compound & space group & measured & functional & result \\
\hline
SrIBr & Pnma & - & r²SCAN+rVV10 & pressure coefficient of the mean refractive index 18.79 10⁻³ per GPa; maximum stress-optic constant C 8.74 per TPa; largest longitudinal-mode acousto-optic figure of merit 13.8 10⁻¹⁵ s³/kg; Brillouin figure (n⁷p²/ρv)_max 244.2 10⁻⁹ m² s/kg \\
zinc blende ZnS & F$\bar{4}$3m, No. 216 & density 4 g/cm³ (sphalerite, 298 K), cohesive energy 609 kJ/mol (zinc blende) & r2SCAN meta-GGA & theoretical density 4.13 g/cm³; energy above the lowest-energy combination of other phases -600 meV per atom; E$_{coh}$ per atom 3.18 eV per atom \\
tetragonal Mn$_4$FeNi & P4/mmm, No. 123 & - & r2SCAN meta-GGA & theoretical density 7.21 g/cm³; energy above the lowest-energy combination of other phases 18 meV per atom; E$_{coh}$ per atom 3.79 eV per atom; DOS at E$_F$ 0.68 per eV per atom \\
monoclinic Ca$_3$C$_3$S & P2$_1$, No. 4 & - & r2SCAN meta-GGA & theoretical density 2.61 g/cm³; energy above the lowest-energy combination of other phases 40 meV per atom \\
tetragonal Sr$_2$MgGe$_2$ & P4/mbm, No. 127 & - & r2SCAN meta-GGA & energy width of the hyperbolic regime 0.00 eV; chroma 11; perceptual lightness L* 66; a* 0.00; yellowness (b*) -11; lowest plasma energy ħω_p over all polarisations 2.55 eV \\
Na2InGaTe4 & I-4 & - & DD-r²SCANH with spin-orbit coupling & smallest vertical gap relative to the band gap E$_g$, both from DD-r2SCANH 0.00 eV \\
Mg2HgCd & Pmm2 & - & r2SCAN meta-GGA & V/N 20.6 Å3/atom \\
hexagonal MgZn$_4$As$_3$Br & P6$_3$mc, No. 186 & - & r2SCAN meta-GGA & V/N 22.1 Å3/atom \\
monoclinic Al$_3$BS$_6$ & Cm, No. 8 & - & r2SCAN meta-GGA & V/N 18.2 Å3/atom \\
tetragonal LiRe$_2$Al$_4$ & I4/mmm, No. 139 & - & DFT (PBEsol) & theoretical density 8.02 g/cm³; DOS at E$_F$ 0.83 per eV per atom \\
tetragonal Zr$_2$SiAs$_3$ & P$\bar{4}$m2, No. 115 & - & r²SCAN+rVV10 & theoretical density 6.55 g/cm³; energy above the lowest-energy combination of other phases 17 meV per atom; E$_{coh}$ per atom 5.26 eV per atom; DOS at E$_F$ 0.26 per eV per atom \\
tetragonal Rb$_2$TlBiF$_6$ & I4/m, No. 87 & - & r2SCAN meta-GGA & calculated bandgap 3.65 eV \\
tetragonal dibromine oxide & I4$_1$/amd, No. 141 & - & r²SCAN+rVV10 & magnetization M 0.00 μB/atom \\
Li3RhPd2 & P-6m2 & - & r2SCAN meta-GGA & formation energy per atom -0.33 eV per atom \\
orthorhombic dipotassium sulfide & Pnma, No. 62 & - & HSE06 hybrid DFT & calculated minimum vertical gap between the valence and conduction bands 3.44 eV \\
Ba2LaCl7 & C2/c & - & r²SCAN+rVV10 & V/N 27.2 Å3/atom \\
Rb2HgSnS4 & I-42m & - & r2SCAN meta-GGA & V/N 28.0 Å3/atom \\
NaTiON & Pbcm & - & r2SCAN meta-GGA & formation energy per atom -2.06 eV per atom \\
tetragonal TcPt$_2$ & I4/mmm, No. 139 & - & time-dependent r²SCAN & TDDFT principal electron energy-loss peak position 32.7 eV \\
triclinic sodium peroxodisulfate & P$\bar{1}$, No. 2 & - & HSE06 hybrid DFT & calculated minimum vertical gap between the valence and conduction bands 6.21 eV \\
orthorhombic KNaMg$_2$F$_6$ & Amm2, No. 38 & - & r2SCAN meta-GGA & V/N 12.2 Å3/atom \\
monoclinic aluminum triiodide & P2$_1$/c, No. 14 & formation enthalpy -0.8131 eV/atom (298 K) & r²SCAN+rVV10 & formation energy per atom -0.73 eV per atom \\
rhombohedral CaCdO$_2$ & R$\bar{3}$m, No. 166 & - & r2SCAN meta-GGA & theoretical density 5.75 g/cm³; energy above the lowest-energy combination of other phases 1 meV per atom; E$_{coh}$ per atom 4.46 eV per atom \\
K5As4 & C2/m & - & r2SCAN meta-GGA & V/N 32.2 Å3/atom \\
trigonal KSnBiAs$_2$ & P3m1, No. 156 & - & r²SCAN+rVV10 & calculated bandgap 0.43 eV \\
NiAs-type IrSn & P63/mmc & - & r2SCAN meta-GGA & energy width of the hyperbolic regime 0.00 eV; chroma 5; perceptual lightness L* 79; a* 2; yellowness (b*) 5; lowest plasma energy ħω_p over all polarisations 5.25 eV \\
NaCaSb & P63/mmc & - & r2SCAN meta-GGA & V/N 28.3 Å3/atom \\
triclinic Th$_2$WTeO$_{10}$ & P$\bar{1}$, No. 2 & - & r2SCAN meta-GGA & maximum eigenvalue of the hole effective-mass tensor 5.85 m_e; energy separation between the highest and second-highest valence bands at the VBM k-point 0.10 eV; minimum interband spacing to the next-higher band over near-edge electron states 0.37 eV; minimum splitting between the top two valence bands near the VBM 0.04 eV; absolute CBM offset between spin channels 0.00 eV; magnitude of the exchange splitting of the valence band edge 0.00 eV \\
trigonal TcRh$_2$ & P$\bar{3}$m1, No. 164 & - & r2SCAN meta-GGA & calculated bandgap 0.00 eV \\
CuSbBr & R-3m & - & r²SCAN+rVV10 & theoretical density 5.57 g/cm³; energy above the lowest-energy combination of other phases 69 meV per atom; E$_{coh}$ per atom 3.03 eV per atom \\
orthorhombic barium carbonate & Pmmn, No. 59 & - & HSE06 hybrid DFT & calculated bandgap 6.47 eV \\
tetradymite-type Sb$_2$Te$_2$Se & - & - & optB86b-vdW & formation energy per atom -0.18 eV per atom \\